{"formula": "Bi12CaRh4", "sg": "Im-3", "xc": "r2SCAN+rVV10", "shortest Rh–Bi bond length [Å]": 2.72, "shortest Ca–Bi bond length [Å]": 3.60}